DFT results

PET-OMAD-S (machine-learned potential) predicts that monoclinic Tl$_6$Sr$_3$AsP$_5$ (Cm, #8) has a polycrystalline transverse sound velocity of 1.940 km/s and a Debye temperature derived from elastic moduli of 212.4 K.
SevenNet-l3i5 (machine-learned potential) gives rhombohedral VTi$_3$O$_6$ (R3, #146) a polycrystalline transverse sound velocity of 2.976 km/s and a Debye temperature derived from elastic moduli of 455.6 K.